Relaxed structures from a DFT study of interstitial F at the Ga core of the 90° Shockley partial in GaAs (F-43m)

They can include metastable forms and reference structures, such as a clean host or a free molecule. Learned potentials proposed many of the starting structures, and made any amorphous part.

The defect in the dipole's cell (As288FGa288, charge -1), relaxed in r2SCAN:
577
Lattice="19.6274 -19.6999 0.0151 21.968 19.6999 -0.0305 0 0 16.0337" pbc="T T T"
As 20.42 -16.822 0.01
Ga 22.71 -15.994 0.011
As 15.672 -13.537 0.008
As 22.619 -13.538 0.011
Ga 17.992 -12.713 0.012
Ga 24.902 -12.678 0.005
As 10.981 -10.257 0.014
As 17.968 -10.251 0.01
As 24.877 -10.236 0.006
Ga 20.289 -9.434 0.011
As 20.331 -6.976 0.012
As 27.201 -6.987 0.009
Ga 29.506 -6.194 0.026
Ga 8.579 -6.121 0.013
Ga 15.713 -6.14 0.005
Ga 22.651 -6.149 0.013
As 8.495 -3.66 0.022
As 22.779 -3.691 0.014
As 29.558 -3.745 0.021
Ga 18.231 -2.863 0.004
Ga 25.104 -2.862 0.016
As 18.563 -0.42 0.01
Ga 1.092 0.421 0.017
Ga 20.888 0.42 0.011
As 35.431 2.813 -0.012
As 21.155 2.87 0.007
As 14.371 3.015 -0.008
Ga 23.488 3.7 0.01
Ga 37.736 3.7 -0.016
Ga 16.655 3.759 0.005
As 30.598 6.112 0.009
As 16.713 6.19 0.007
As 23.586 6.158 0.005
Ga 32.938 6.947 -0.007
Ga 19.006 6.995 0.001
Ga 25.917 6.966 0.009
As 12.125 9.423 -0.005
As 19.017 9.439 0
As 25.942 9.431 -0.001
Ga 14.434 10.186 0.006
Ga 21.313 10.263 -0.008
Ga 28.267 10.251 0.005
As 14.413 12.61 0.025
As 21.265 12.717 -0.016
As 28.234 12.72 -0.013
Ga 23.561 13.54 -0.021
As 3.435 -0.409 0.073
Ga 7.906 0.409 0.056
Ga 30.591 3.624 0.054
Ga 31.874 -3.029 0.159
Ga 13.921 0.633 0.259
As 32.405 -0.633 0.547
Ga 11.682 0.642 1.273
As 34.696 -0.614 1.744
As 12.323 -3.572 1.8
Ga 7.165 -2.779 1.94
As 10.98 2.943 1.896
As 16.966 -16.821 2.01
Ga 19.266 -15.986 2.016
As 19.163 -13.532 2.014
As 26.043 -13.506 1.995
Ga 14.461 -12.756 2.014
Ga 21.469 -12.712 2.013
As 14.467 -10.267 2.008
As 21.441 -10.257 2.012
As 28.3 -10.252 1.997
Ga 30.604 -9.484 2.012
Ga 9.821 -9.412 2.025
Ga 16.801 -9.436 2.017
Ga 23.745 -9.424 2.014
As 30.594 -7.06 2.027
As 16.85 -6.965 2.022
As 23.78 -6.974 2.015
As 9.839 -6.908 1.999
Ga 26.087 -6.152 2.014
Ga 12.202 -6.058 1.957
Ga 19.191 -6.15 2.019
As 4.9 -3.693 1.996
As 19.33 -3.69 2.025
As 26.194 -3.7 2.021
Ga 35.084 -3.031 1.983
Ga 21.673 -2.855 2.021
Ga 28.509 -2.903 2.039
Ga 14.769 -2.794 1.958
As 28.792 -0.451 2.028
As 22.013 -0.409 2.012
Ga 17.532 0.421 2.033
Ga 24.391 0.413 1.994
Ga 39.266 0.424 1.974
As 4.231 2.875 2.001
As 17.732 2.877 2.008
As 24.652 2.867 2.004
Ga 34.128 3.548 1.994
Ga 27.028 3.649 2.022
Ga 20.036 3.701 2.011
Ga 6.488 3.754 1.967
Ga 13.223 3.838 1.967
As 27.092 6.128 2.005
As 34.097 6.061 1.988
As 20.131 6.156 2.006
As 13.271 6.252 2.003
Ga 29.44 6.931 2.033
Ga 8.7 7.019 1.951
Ga 15.579 6.992 2.011
Ga 22.439 6.981 2.007
As 15.578 9.423 2.021
As 22.462 9.439 2
As 29.46 9.426 2.007
Ga 17.865 10.247 2.003
Ga 24.774 10.258 1.998
As 17.82 12.692 1.997
As 24.731 12.719 1.991
Ga 20.101 13.526 1.989
Ga 27.04 13.547 1.978
As 19.983 15.976 1.975
Ga 22.253 16.82 1.972
As 21.956 19.276 1.98
Ga 32.901 -6.344 2.059
As 32.871 -3.949 2.145
As 15.243 -0.377 2.055
Ga 4.628 0.429 2.065
As 31.69 2.773 2.081
As 7.017 -0.336 2.199
Ga 31.067 0.369 2.3
As 11.865 -0.229 3.64
Ga 11.738 -2.603 3.918
As 38.098 -0.428 3.925
Ga 35.682 0.364 3.88
Ga 9.857 3.802 3.927
As 9.844 6.233 3.944
As 20.429 -16.82 4.018
Ga 22.72 -15.989 4.023
As 15.665 -13.556 4.014
As 22.619 -13.537 4.017
Ga 17.985 -12.724 4.016
Ga 24.911 -12.707 4.012
As 10.982 -10.273 4.025
As 17.97 -10.263 4.016
As 24.876 -10.259 4.015
Ga 13.306 -9.405 4.006
Ga 20.29 -9.439 4.016
Ga 27.171 -9.44 4.005
As 20.337 -6.982 4.018
As 27.185 -7.003 4.018
As 13.342 -6.909 3.985
Ga 8.645 -6.184 4.03
Ga 29.483 -6.214 4.028
Ga 15.7 -6.107 4.024
Ga 22.655 -6.145 4.019
As 36.218 -3.757 4.017
As 8.092 -3.731 4.045
As 22.79 -3.693 4.02
As 15.805 -3.639 4.034
Ga 3.721 -2.866 4.019
Ga 25.113 -2.858 4.035
Ga 18.19 -2.845 4.024
F 9.707 -2.726 4.027
As 3.431 -0.414 4.022
As 25.444 -0.417 4.029
Ga 1.109 0.425 3.997
Ga 20.885 0.418 4.031
As 28.159 2.818 4.048
As 35.387 2.822 3.985
As 14.322 2.929 3.961
As 21.164 2.87 4.011
As 7.576 2.979 3.99
Ga 16.617 3.713 4.008
Ga 23.501 3.692 4.011
Ga 37.715 3.678 3.976
As 16.694 6.157 4.014
As 23.595 6.156 4.006
Ga 32.936 6.923 4.004
Ga 12.134 7.027 4.005
Ga 18.992 6.972 4.009
Ga 25.927 6.968 4.006
As 19.008 9.42 4.004
As 25.951 9.441 4
As 12.125 9.451 4.011
Ga 14.436 10.204 4.034
Ga 21.303 10.251 4.004
Ga 28.28 10.257 4.007
As 21.256 12.705 3.996
As 28.242 12.754 3.998
Ga 16.673 13.498 4.006
Ga 23.55 13.529 3.994
As 23.413 15.983 3.985
Ga 18.833 16.825 3.973
As 29.506 -3.789 4.059
Ga 31.772 -2.983 4.118
As 32.281 -0.648 4.07
As 18.536 -0.403 4.08
Ga 27.814 0.351 4.143
Ga 14.149 0.482 4.051
Ga 30.564 3.584 4.105
As 30.597 6.083 4.057
As 14.413 12.626 4.059
Ga 8.096 0.587 4.286
Ga 10.328 0.593 5.343
Ga 39.252 0.413 5.936
As 10.945 2.925 5.907
As 16.945 -16.829 6.014
Ga 19.253 -15.996 6.02
As 19.156 -13.539 6.023
As 26.046 -13.503 6.026
Ga 14.486 -12.726 6.017
Ga 21.464 -12.718 6.022
As 21.436 -10.261 6.022
As 14.478 -10.25 6.008
As 28.31 -10.25 6.005
Ga 30.608 -9.456 6.026
Ga 9.82 -9.418 6.032
Ga 16.81 -9.432 6.017
Ga 23.74 -9.426 6.015
As 16.857 -6.97 6.015
As 23.776 -6.976 6.024
As 30.603 -7.029 6.035
As 9.84 -6.915 6.049
Ga 19.194 -6.154 6.019
Ga 26.083 -6.151 6.023
Ga 12.2 -6.065 6.001
As 4.868 -3.729 6.047
As 19.329 -3.7 6.017
As 26.193 -3.708 6.039
Ga 21.667 -2.865 6.018
Ga 35.08 -2.909 6.013
Ga 28.475 -2.801 6.041
As 34.823 -0.461 5.98
As 21.985 -0.419 6.025
Ga 24.309 0.421 6.012
As 4.229 2.884 6.015
As 17.711 2.87 6.018
As 24.629 2.873 6.021
Ga 34.187 3.63 6.024
Ga 13.237 3.726 5.978
Ga 20.029 3.686 6.013
Ga 26.993 3.69 6.027
Ga 6.497 3.756 6.016
As 20.126 6.145 6.012
As 34.136 6.114 6.008
As 13.255 6.172 5.995
As 27.076 6.156 6.02
Ga 8.709 7.013 5.965
Ga 15.557 6.963 6.019
Ga 22.438 6.967 6.01
Ga 29.423 6.953 6.039
As 15.571 9.401 6.034
As 22.459 9.426 6.007
As 29.454 9.44 6.019
Ga 17.863 10.227 6.008
Ga 24.771 10.241 6.008
As 17.826 12.67 5.999
As 24.72 12.7 5.999
Ga 20.101 13.53 5.999
Ga 27.027 13.519 6.018
As 19.984 15.984 5.984
Ga 22.257 16.829 5.994
As 21.98 19.289 5.976
Ga 32.897 -6.256 6.074
As 32.866 -3.835 6.119
As 12.312 -3.57 6.063
Ga 14.721 -2.766 6.086
As 29.088 -0.458 6.051
As 6.744 -0.386 6.099
Ga 4.457 0.424 6.06
Ga 17.354 0.426 6.082
As 31.856 2.759 6.111
Ga 7.116 -2.806 6.157
As 14.963 -0.313 6.203
Ga 32.392 0.317 6.268
As 10.201 -0.375 7.649
Ga 10.809 -2.751 7.914
Ga 27.743 0.355 7.871
Ga 35.963 0.389 7.904
Ga 9.876 3.778 7.928
As 20.423 -16.821 8.027
Ga 22.713 -15.992 8.03
As 15.672 -13.533 8.026
As 22.62 -13.536 8.026
Ga 17.992 -12.712 8.028
Ga 24.904 -12.677 8.018
As 10.976 -10.269 8.041
As 17.965 -10.251 8.027
As 24.879 -10.235 8.02
Ga 13.308 -9.428 8.015
Ga 20.286 -9.435 8.026
Ga 27.181 -9.428 8.008
As 20.324 -6.979 8.03
As 27.202 -6.985 8.023
As 13.354 -6.949 7.997
Ga 22.642 -6.152 8.026
Ga 29.503 -6.185 8.037
Ga 8.578 -6.122 8.04
Ga 15.708 -6.144 8.021
As 36.222 -3.796 7.993
As 8.493 -3.661 8.039
As 15.865 -3.687 8.038
As 22.759 -3.699 8.033
As 29.548 -3.743 8.036
Ga 18.221 -2.868 8.032
Ga 25.074 -2.859 8.018
As 18.547 -0.425 8.029
As 25.384 -0.418 8.02
As 38.254 -0.437 7.988
Ga 1.105 0.423 8.043
Ga 20.867 0.42 8.015
As 28.135 2.817 8.018
As 35.435 2.819 8.015
As 7.631 2.885 8.001
As 21.15 2.869 8.023
As 14.365 3.007 8.012
Ga 23.484 3.698 8.021
Ga 37.737 3.707 8
Ga 16.651 3.752 8.021
As 30.589 6.073 8.035
As 9.84 6.21 7.963
As 16.712 6.184 8.023
As 23.584 6.157 8.021
Ga 32.922 6.931 8.008
Ga 12.137 6.994 7.994
Ga 19.006 6.989 8.017
Ga 25.914 6.969 8.025
As 12.128 9.423 8.001
As 19.018 9.435 8.016
As 25.941 9.433 8.017
Ga 14.426 10.214 8.035
Ga 28.267 10.247 8.025
Ga 21.313 10.259 8.011
As 21.265 12.713 8.004
As 28.234 12.717 8.015
Ga 16.681 13.469 8.002
Ga 23.562 13.537 8.01
As 23.425 15.991 8.007
Ga 18.836 16.798 7.998
Ga 3.737 -2.86 8.073
As 3.444 -0.407 8.102
Ga 7.908 0.409 8.085
Ga 30.543 3.565 8.066
As 14.399 12.648 8.064
Ga 31.856 -3.026 8.188
Ga 13.9 0.626 8.288
As 32.371 -0.635 8.65
Ga 11.657 0.619 9.328
As 34.677 -0.611 9.726
As 12.234 -3.566 9.867
As 10.972 2.936 9.915
As 16.976 -16.815 10.024
Ga 19.276 -15.983 10.033
As 19.166 -13.531 10.029
As 26.044 -13.504 10.008
Ga 14.458 -12.753 10.03
Ga 21.471 -12.713 10.029
As 14.46 -10.266 10.028
As 21.438 -10.259 10.027
As 28.304 -10.255 10.008
Ga 30.613 -9.499 10.02
Ga 9.809 -9.397 10.043
Ga 16.796 -9.438 10.034
Ga 23.741 -9.431 10.027
As 30.602 -7.078 10.024
As 16.838 -6.969 10.042
As 23.771 -6.982 10.028
As 9.821 -6.898 10.033
Ga 19.178 -6.157 10.036
Ga 26.076 -6.164 10.023
Ga 12.172 -6.05 9.961
As 5.012 -3.668 10.045
As 26.165 -3.713 10.022
Ga 35.088 -3.022 10
Ga 21.648 -2.862 10.037
Ga 28.47 -2.913 10.034
Ga 14.689 -2.802 10.001
As 28.707 -0.455 9.964
As 21.932 -0.412 10.042
Ga 24.267 0.429 10.007
Ga 39.295 0.434 9.996
As 4.234 2.877 10.018
As 17.722 2.865 10.025
As 24.626 2.873 10.029
Ga 34.133 3.557 10.009
Ga 20.027 3.695 10.029
Ga 27.003 3.669 10.026
Ga 6.489 3.758 9.981
Ga 13.215 3.828 9.989
As 27.08 6.141 10.029
As 34.089 6.065 10.007
As 13.269 6.244 10.019
As 20.129 6.151 10.022
Ga 29.432 6.928 10.043
Ga 8.702 7.017 9.964
Ga 15.576 6.984 10.026
Ga 22.438 6.982 10.023
As 15.579 9.416 10.033
As 22.468 9.441 10.017
As 29.457 9.424 10.026
Ga 17.867 10.238 10.022
Ga 24.781 10.268 10.019
As 17.825 12.682 10.015
As 24.751 12.731 10.012
Ga 20.106 13.52 10.011
Ga 27.064 13.57 10.021
As 19.989 15.971 10.001
Ga 22.257 16.817 10.01
As 21.974 19.275 10.01
Ga 32.888 -6.3 10.113
As 19.313 -3.698 10.052
Ga 7.332 -2.784 10.093
As 15.215 -0.395 10.08
Ga 4.644 0.431 10.089
Ga 17.509 0.41 10.056
As 31.687 2.748 10.12
As 32.846 -3.877 10.214
As 7.03 -0.333 10.226
Ga 30.979 0.364 10.391
As 11.762 -0.358 11.657
Ga 35.689 0.403 11.847
Ga 11.192 -2.743 11.934
As 38.079 -0.428 11.917
Ga 9.858 3.808 11.945
As 20.435 -16.821 12.035
Ga 22.725 -15.991 12.04
As 15.669 -13.545 12.029
As 22.615 -13.542 12.034
Ga 17.991 -12.721 12.031
Ga 24.907 -12.719 12.028
As 10.975 -10.263 12.041
As 17.968 -10.261 12.032
As 24.864 -10.275 12.029
Ga 27.159 -9.473 12.019
Ga 13.297 -9.39 12.022
Ga 20.289 -9.443 12.032
As 20.329 -6.987 12.033
As 27.156 -7.043 12.027
As 13.317 -6.896 12.003
Ga 29.465 -6.327 12.028
Ga 22.645 -6.156 12.031
Ga 15.677 -6.109 12.042
Ga 8.664 -6.001 12.044
As 29.447 -3.917 12.02
As 36.219 -3.767 12.023
As 22.769 -3.702 12.032
Ga 3.772 -2.874 12.037
Ga 18.164 -2.85 12.047
Ga 25.083 -2.874 12.025
As 3.445 -0.419 12.04
As 25.336 -0.421 12.022
Ga 1.128 0.426 12.019
Ga 27.644 0.389 11.957
As 35.407 2.85 11.993
As 14.288 2.875 11.977
As 21.153 2.871 12.034
As 7.574 3.001 12.01
Ga 16.588 3.68 12.022
Ga 23.486 3.705 12.029
Ga 37.74 3.694 11.987
As 16.684 6.132 12.026
As 9.845 6.237 11.961
As 23.593 6.167 12.027
Ga 32.931 6.937 12.018
Ga 12.136 7.023 12.022
Ga 18.984 6.958 12.026
Ga 25.924 6.989 12.025
As 12.125 9.446 12.027
As 19.009 9.409 12.021
As 25.964 9.461 12.02
Ga 14.437 10.19 12.045
Ga 21.305 10.246 12.022
Ga 28.294 10.299 12.02
As 21.265 12.702 12.013
As 28.299 12.787 12.013
Ga 16.679 13.485 12.021
Ga 23.561 13.532 12.012
As 23.447 15.986 12.003
Ga 18.828 16.819 11.985
As 15.774 -3.643 12.053
As 8.695 -3.492 12.052
As 18.511 -0.408 12.109
Ga 14.062 0.403 12.068
Ga 20.852 0.421 12.069
As 28.142 2.823 12.051
Ga 30.566 3.594 12.122
As 30.59 6.089 12.074
As 14.42 12.614 12.073
Ga 31.664 -3.052 12.216
Ga 8.073 0.614 12.311
As 31.139 -0.647 12.715
Ga 10.313 0.608 13.344
As 28.87 -0.619 13.813
As 34.8 -0.479 13.893
Ga 39.232 0.418 13.943
As 10.943 2.929 13.926
As 16.948 -16.825 14.028
Ga 19.258 -15.997 14.035
As 19.154 -13.541 14.039
As 26.042 -13.502 14.046
Ga 14.5 -12.707 14.034
Ga 21.463 -12.723 14.04
As 21.43 -10.268 14.039
As 28.306 -10.256 14.023
As 14.481 -10.235 14.022
Ga 30.608 -9.476 14.049
Ga 9.811 -9.397 14.044
Ga 16.814 -9.426 14.034
Ga 23.733 -9.442 14.033
As 16.856 -6.965 14.029
As 23.759 -6.994 14.038
As 9.822 -6.9 14.046
Ga 19.193 -6.154 14.036
Ga 26.065 -6.196 14.037
Ga 12.17 -6.049 14.029
As 26.132 -3.752 14.04
As 4.987 -3.699 14.031
As 19.334 -3.7 14.028
As 12.223 -3.56 14.033
Ga 28.434 -3.022 14.014
Ga 21.671 -2.864 14.038
Ga 35.067 -2.941 14.009
Ga 7.293 -2.805 14.028
Ga 24.31 0.434 14.045
As 4.231 2.882 14.033
As 17.701 2.866 14.036
As 24.623 2.882 14.037
Ga 13.235 3.723 13.99
Ga 20.02 3.687 14.034
Ga 26.983 3.691 14.029
Ga 34.225 3.677 14.038
Ga 6.495 3.76 14.039
As 20.124 6.146 14.032
As 34.149 6.147 14.018
As 13.254 6.169 14.012
As 27.076 6.158 14.033
Ga 8.707 7.009 13.983
Ga 15.558 6.951 14.029
Ga 22.436 6.974 14.03
Ga 29.419 6.97 14.05
As 15.577 9.385 14.04
As 22.465 9.433 14.026
As 29.451 9.451 14.03
Ga 17.865 10.221 14.022
Ga 24.778 10.255 14.023
As 17.831 12.666 14.014
As 24.741 12.715 14.015
Ga 20.104 13.529 14.009
Ga 27.052 13.547 14.007
As 19.985 15.985 13.991
Ga 22.256 16.829 13.99
As 21.964 19.288 13.979
As 30.598 -7.051 14.057
Ga 32.898 -6.297 14.083
As 32.862 -3.871 14.139
Ga 14.646 -2.776 14.081
As 6.749 -0.396 14.114
As 21.99 -0.417 14.051
Ga 4.468 0.422 14.074
Ga 17.337 0.422 14.105
As 31.902 2.814 14.129
As 14.943 -0.328 14.217
Ga 32.559 0.419 14.368
As 10.201 -0.368 15.665
Ga 10.807 -2.744 15.935
Ga 35.9 0.364 15.896
Ga 9.874 3.781 15.945
Ga 13.314 -9.42 16.032
Ga 27.18 -9.43 16.028
As 13.357 -6.942 16.008
As 36.218 -3.789 16
As 15.874 -3.684 16.013
Ga 3.739 -2.859 16.008
As 25.513 -0.42 15.981
As 38.215 -0.436 15.982
Ga 27.91 0.41 15.983
As 7.63 2.885 16.022
As 28.189 2.856 16.008
As 9.838 6.212 15.983
Ga 12.135 6.995 16.013
Ga 16.681 13.472 16.01
As 23.425 15.994 15.996
Ga 18.834 16.802 16
